Q: What does r2SCAN meta-GGA give for YMg2Au2Ga2 intermetallic in #166?
A: The colour CIELAB (L*) is 70, the colour CIELAB (a*) is 0.00, the colour CIELAB (b*) is -1 and the colour CIELAB (C*) is 2.

Task: estimate the r2SCAN meta-GGA result for the lanthanum ruthenium palladium carbide La2RuPdC in #123.
Answer: colour CIELAB (L*) 76, colour CIELAB (a*) -1, colour CIELAB (b*) 7 and colour CIELAB (C*) 7

Q: What does r2SCAN meta-GGA give for PtCu9Au2 in P4/mmm?
A: The colour CIELAB (L*) is 84, the colour CIELAB (a*) is 1, the colour CIELAB (b*) is 7 and the colour CIELAB (C*) is 7.

Task: estimate the r2SCAN meta-GGA result for RhSb2O6 in P42/mnm.
Answer: colour CIELAB (L*) 49, colour CIELAB (a*) -6, colour CIELAB (b*) 9 and colour CIELAB (C*) 11

Q: What does r2SCAN meta-GGA give for La2Ir2In3 intermetallic in #12?
A: The colour CIELAB (L*) is 75, the colour CIELAB (a*) is -2, the colour CIELAB (b*) is -1 and the colour CIELAB (C*) is 2.

Task: estimate the r2SCAN meta-GGA result for La3MgCu3 intermetallic in #63.
Answer: colour CIELAB (L*) 84, colour CIELAB (a*) -1, colour CIELAB (b*) 9 and colour CIELAB (C*) 9

Task: estimate the r2SCAN meta-GGA result for BaPt2ZnSn intermetallic in #119.
Answer: colour CIELAB (L*) 76, colour CIELAB (a*) 5, colour CIELAB (b*) 4 and colour CIELAB (C*) 6

Task: estimate the r2SCAN meta-GGA result for the barium iridium phosphide BaIrP in #198.
Answer: colour CIELAB (L*) 73, colour CIELAB (a*) -8, colour CIELAB (b*) -5 and colour CIELAB (C*) 9

Q: What does r2SCAN meta-GGA give for V6AuGe in Pm-3?
A: The colour CIELAB (L*) is 81, the colour CIELAB (a*) is -1, the colour CIELAB (b*) is 2 and the colour CIELAB (C*) is 2.

Task: estimate the r2SCAN meta-GGA result for MgRhCuAu intermetallic in #216.
Answer: colour CIELAB (L*) 79, colour CIELAB (a*) 3, colour CIELAB (b*) 4 and colour CIELAB (C*) 5

Q: What does r2SCAN meta-GGA give for La2Ag2Sn intermetallic in #127?
A: The colour CIELAB (L*) is 77, the colour CIELAB (a*) is 1, the colour CIELAB (b*) is 3 and the colour CIELAB (C*) is 3.

Q: What does r2SCAN meta-GGA give for Sc6PS4 in #63?
A: The colour CIELAB (L*) is 75, the colour CIELAB (a*) is 2, the colour CIELAB (b*) is 20 and the colour CIELAB (C*) is 20.

Task: estimate the r2SCAN meta-GGA result for NbCoNi4 in F-43m.
Answer: colour CIELAB (L*) 82, colour CIELAB (a*) 2, colour CIELAB (b*) 3 and colour CIELAB (C*) 4

Task: estimate the r2SCAN meta-GGA result for Mg4Ag2Au intermetallic in #166.
Answer: colour CIELAB (L*) 89, colour CIELAB (a*) -1, colour CIELAB (b*) 0.00 and colour CIELAB (C*) 1

Q: What does r2SCAN meta-GGA give for SrAu9Al3 intermetallic in #12?
A: The colour CIELAB (L*) is 86, the colour CIELAB (a*) is 0.00, the colour CIELAB (b*) is 6 and the colour CIELAB (C*) is 6.

Q: What does r2SCAN meta-GGA give for Nb6CrGa2 intermetallic in #189?
A: The colour CIELAB (L*) is 79, the colour CIELAB (a*) is 1, the colour CIELAB (b*) is 0.00 and the colour CIELAB (C*) is 1.

Q: What does r2SCAN meta-GGA give for SrRh2GaSn intermetallic in #129?
A: The colour CIELAB (L*) is 79, the colour CIELAB (a*) is 3, the colour CIELAB (b*) is 0.00 and the colour CIELAB (C*) is 3.

Q: What does r2SCAN meta-GGA give for ScRh5In4 intermetallic in #123?
A: The colour CIELAB (L*) is 74, the colour CIELAB (a*) is 1, the colour CIELAB (b*) is 5 and the colour CIELAB (C*) is 5.

Q: What does r2SCAN meta-GGA give for EuHg intermetallic in #221?
A: The colour CIELAB (L*) is 78, the colour CIELAB (a*) is 2, the colour CIELAB (b*) is -3 and the colour CIELAB (C*) is 4.

Q: What does r2SCAN meta-GGA give for Li2Sr3 intermetallic in #136?
A: The colour CIELAB (L*) is 92, the colour CIELAB (a*) is 0.00, the colour CIELAB (b*) is 6 and the colour CIELAB (C*) is 6.

Task: estimate the r2SCAN meta-GGA result for the lithium neodymium germanide Li8Nd7Ge10 in #65.
Answer: colour CIELAB (L*) 74, colour CIELAB (a*) 0.00, colour CIELAB (b*) 1 and colour CIELAB (C*) 1

Task: estimate the r2SCAN meta-GGA result for the lanthanum rhodium germanide La2Rh2Ge in #15.
Answer: colour CIELAB (L*) 76, colour CIELAB (a*) 2, colour CIELAB (b*) 0.00 and colour CIELAB (C*) 2

Q: What does r2SCAN meta-GGA give for SrPd3Ga9 intermetallic in #12?
A: The colour CIELAB (L*) is 86, the colour CIELAB (a*) is -1, the colour CIELAB (b*) is 2 and the colour CIELAB (C*) is 2.

Task: estimate the r2SCAN meta-GGA result for titanium mononitride.
Answer: colour CIELAB (L*) 87, colour CIELAB (a*) -3, colour CIELAB (b*) 54 and colour CIELAB (C*) 54

Task: estimate the r2SCAN meta-GGA result for Ti4ZnGeC2 in P-6m2.
Answer: colour CIELAB (L*) 75, colour CIELAB (a*) 3, colour CIELAB (b*) 2 and colour CIELAB (C*) 4

Q: What does r2SCAN meta-GGA give for ZrRh4Zn2Si in P4/mmm?
A: The colour CIELAB (L*) is 77, the colour CIELAB (a*) is -1, the colour CIELAB (b*) is -2 and the colour CIELAB (C*) is 2.

Q: What does r2SCAN meta-GGA give for Pd12AuIn3 intermetallic in #123?
A: The colour CIELAB (L*) is 82, the colour CIELAB (a*) is -1, the colour CIELAB (b*) is 4 and the colour CIELAB (C*) is 4.

Task: estimate the r2SCAN meta-GGA result for Rh3Zn2Al intermetallic in #65.
Answer: colour CIELAB (L*) 75, colour CIELAB (a*) 0.00, colour CIELAB (b*) -1 and colour CIELAB (C*) 1

Task: estimate the r2SCAN meta-GGA result for Ti5Nb2 intermetallic in #15.
Answer: colour CIELAB (L*) 81, colour CIELAB (a*) 1, colour CIELAB (b*) 1 and colour CIELAB (C*) 1

Task: estimate the r2SCAN meta-GGA result for LaSc5Ag4 intermetallic in #123.
Answer: colour CIELAB (L*) 77, colour CIELAB (a*) 2, colour CIELAB (b*) 7 and colour CIELAB (C*) 8

Task: estimate the r2SCAN meta-GGA result for SmPd2Ga2 in I4/mmm.
Answer: colour CIELAB (L*) 81, colour CIELAB (a*) -2, colour CIELAB (b*) 24 and colour CIELAB (C*) 24

Task: estimate the r2SCAN meta-GGA result for V2Ni6Rh intermetallic in #12.
Answer: colour CIELAB (L*) 87, colour CIELAB (a*) -1, colour CIELAB (b*) 0.00 and colour CIELAB (C*) 1